DFT results

1. amorphous In-Ga oxide (In:Ga = 3:1), O atom (of a hydroxyl; neighbours In at 2.25 Å (which has 6 O), Ga at 2.28 Å (5 O), In at 2.29 Å (4 O); H at 1.003 Å; 1.0 Å from the defect) at interstitial H (charge -1; as a hydroxyl; nearest metals In at 2.6 Å, In at 2.6 Å, In at 2.7 Å, Ga at 2.8 Å and Ga at 2.9 Å): LAK on r2SCAN geometries (remark: such values missed their lab check; a learned potential made the glass; it may ionize in a larger cell; metals trap two of the electrons, and in HSE06 such forms are almost never as stable as charge +1) quadrupole coupling C_Q of ¹⁷O 4.80 MHz, field-gradient asymmetry η 0.82